Calculated properties

crystal & space group & system & functional & remark & result \\
\hline
I + Hf system (two neutral atoms in free space) & - & lowest electronic state found, unrestricted calculation & scalar-relativistic r2SCAN & - & expectation value of S² (0.4 Å apart) 1.76; expectation value of S² (0.45 Å apart) 1.75; expectation value of S² (0.5 Å apart) 0.78; expectation value of S² (0.6 Å apart) 0.75; expectation value of S² (0.7 Å apart) 0.75; expectation value of S² (0.8 Å apart) 0.75 \\
a-SiO$_2$ with 4.1 F atoms/nm² & - & etch step (*O)2SiF2 + CF2(g) → (*O)SiF2-CF2-*O (CF2 inserting into the Si-O back bond), site with one Si having initial d(Si–F) = 1.56, 1.58 Å and d(Si–O) = 1.60, 1.61 Å, breaking the 1.61 Å bond, cell area 1.45 nm² & transition-state theory on HSE06-D3(BJ)//r2SCAN+rVV10 with a ωB97M-V cluster correction & r2SCAN+rVV10 missed its lab check on barriers; one patch of a glass that a learned potential made; one site of one small amorphous model; the surface is metastable, as it has a lower form & log10 of the rate of crossing the barrier in s⁻¹ (from the gas at 1 Torr, per free site, 25 °C) -10.1; log10 of the rate of crossing the barrier in s⁻¹ (from the gas at 1 Torr, per free site, 250 °C) -5.4; log10 of the rate of crossing the barrier in s⁻¹ (from the gas at 1 Torr, per free site, 600 °C) -2.8; log10 of the rate constant of crossing the barrier in s⁻¹ (from the adsorbed state, 25 °C) -2.1; log10 of the rate constant of crossing the barrier in s⁻¹ (from the adsorbed state, 250 °C) 3.5 \\
ilmenite-structured KTaO$_3$ & - & stress σ = 0 & HSE06 on r2SCAN+rVV10 geometries & not checked against measurements; the ilmenite-type cell's phonons weren't tested & energy relative to the perovskite phase 81.5 meV per formula unit \\
InGaZnO$_4$ (amorphous, quench rate = 270 K/ps) & - & Zn atom (neighbours O at 1.97, 1.99, 2.08, 2.11 and 2.27 Å; H at 1.83 Å; nearest metal Zn at 3.12 Å; 1.83 Å from the defect) at interstitial H (charge 0; as H on metal; nearest metals Zn at 1.8 Å, Ga at 2.0 Å, Zn at 2.7 Å, In at 3.1 Å and Ga at 3.1 Å) & DFT (r2SCAN) & a learned potential made the glass; the structure isn't a minimum in HSE06; this form is never the stable one in HSE06 & net s spin on the atom (in its PAW sphere) -0.011 electrons; net p spin on the atom (in its PAW sphere) 0.001 electrons; net d spin on the atom (in its PAW sphere) 0.061 electrons \\
amorphous mixed oxide of indium, gallium and zinc in the atomic proportions 3:1:2 & - & O atom (bonded to 1 In and 3 Zn at 1.89 to 2.29 Å), pristine, quenched model 4 & HSE06 on r2SCAN geometries & such values missed their lab check; a learned potential made the glass & quadrupole coupling C_Q of ¹⁷O -4.11 MHz \\
aluminium nitride & - & P substituting for Al, neutral charge state, isotropic average & PBEsol (partly with r2SCAN force constants) + T-matrix and Boltzmann transport & the same calculation in r2SCAN missed its lab check & threshold defect concentration (lowering the lattice thermal conductivity at 300 K by 10%) 3.2e+18 cm⁻³; threshold defect concentration (lowering the lattice thermal conductivity at 300 K by 50%) 5.5e+19 cm⁻³ \\
pristine W(110) & - & methoxo(methyl)bis(methylcyclopentadienyl)hafnium adsorbed on a full inhibitor layer of acetic acid (bound by AcOH → C2H3O2* + ½ H2; 7.4 per nm²), 1.48 nm² supercell & transition-state theory on optB88-vdW//r2SCAN+rVV10 & not checked against measurements; its electronic state is in doubt; with estimated vibrations & log10 of the rate constant of molecular desorption in s⁻¹ (150 °C) 10.5; log10 of the rate constant of molecular desorption in s⁻¹ (250 °C) 12.1 \\
wurtzite AlN with Mg on 25% of the cation sites and Zr on 25% of the cation sites, with the dopants filling whole columns along c & - & stress-free, Al24Mg12Zr12N48 cell & hybrid DFT (HSE06) & this method missed its lab check & computed band gap (counting any defect levels) 3.71 eV \\
bond scission of adsorbed MoO$_2$Br that gives MoO$_2$* and Br* on molybdenum (110) & - & - & harmonic transition-state theory on r2SCAN+rVV10//rev-vdW-DF2 & the same calculation in rev-vdW-DF2 missed its lab check on barriers; an earlier saddle may be higher & log10 of the forward rate constant in s⁻¹ (200 °C) 8.3; log10 of the forward rate constant in s⁻¹ (300 °C) 9.0; log10 of the forward rate constant in s⁻¹ (400 °C) 9.5; log10 of the backward rate constant in s⁻¹ (300 °C, per site at unit coverages) 4.7 \\
monoclinic zirconium(IV) oxide & No. 14 & Te substituting for O, 3-coordinate O site, mean O–Zr bond length 2.09 Å, spin-only moments 0 μB (charge +2) and 1 μB (charge +1), charge +1 in a higher-lying local minimum & DFT (r2SCAN) & it has rearranged away from the named sites; one charge is never the lowest (negative U); such values missed their lab check & relaxation energy (charge +2, from the geometry of charge +1) 1.44 eV; Huang Rhys factor (charge +2, from the geometry of charge +1) 47; effective phonon energy (charge +2, along the +2/+1 configuration coordinate) 27 meV; relaxation energy (charge +1, from the geometry of charge +2) 1.38 eV; Huang Rhys factor (charge +1, from the geometry of charge +2) 53; effective phonon energy (charge +1, along the +2/+1 configuration coordinate) 22 meV \\
bare Ru(0001) surface & - & F atom (bonded to Hf) of intact adsorbed HfF4, θ = 0.99 nm⁻² & r2SCAN on r2SCAN+rVV10 geometries & - & Bader charge of F (ground state) -0.69 e; Bader charge of F (with the core hole, counting its charge) 0.02 e; adsorbate's gain of Bader electrons with the core hole (which overstates the charge transfer) 0.63 \\
rock salt GaN with Ti on 12.5% of the cation sites and compensating vacancies on 4.17% of the cation sites & - & stress-free, one quasi-random Ga40Ti6N48 cell & HSE06 on r2SCAN+rVV10 geometries & this method missed its lab check & computed band gap (counting any defect levels) 2.55 eV \\
amorphous mixed oxide of indium, gallium and zinc in the atomic proportions 1:3:6 & - & O atom (bonded to 1 Ga and 3 Zn; 3.95 Å from the defect) at an O vacancy holding one H (charge -1; as H on metal; the missing O was bonded to 2 Ga and 2 Zn; nearest metals Ga at 1.3 Å, Zn at 1.8 Å, Zn at 2.0 Å, Zn at 3.1 Å and Ga at 3.6 Å) & LAK on r2SCAN geometries & such values missed their lab check; a learned potential made the glass; metals trap two of the electrons, and in HSE06 such forms are almost never as stable as charge +1; includes a lasting rearrangement of the glass & quadrupole coupling C_Q of ¹⁷O -2.47 MHz \\
the first transition state in the aqueous cleavage of the Si-N bond of Si(OH)3-NH2 (a cluster model of silicon nitride) by water (helped by NH4⁺) & - & 3 further explicit waters, etchant at 1 mol/L, associative path; at this point: Si-O forms and H transfer & B3LYP-D4/C-PCM & - & Si-N distance (bond to the leaving group) 1.932 Å; magnitude of the imaginary frequency 786 cm-1; Si-O distance (forming bond) 2.004 Å; angle between the forming bond and the bond to the leaving group 173 degrees \\
3-atom Mo cluster on hydroxylated monoclinic HfO2(-111), with 2.3 terminal OH and 2.3 bridging OH per nm² & - & lowest in energy among the flat-lying isomers & r2SCAN+rVV10 & - & shortest Mo-Mo distance within the cluster 2.11 Å; shortest distance to a surface O atom 2.15 Å; net Bader charge on the cluster 0.54 e; net Hirshfeld spin moment on the cluster 1.7 μB; adhesion energy against the free cluster frozen in this shape (positive if bound) 4.79 eV \\
V_O in an a-Al$_2$O$_3$ stack with Mo(110) electrodes on both sides and 6.2 excess O/nm² & - & 1.2 angstrom from the electrode's outer atomic plane at interface no. 1, bonding partners 1 Al and 3 Mo, 8.9×10¹³ per square centimetre & DFT (r2SCAN) & one site in one model; only its sign was checked against measurements & shift of the electron barrier (positive if the effective work function rises) -0.03 eV \\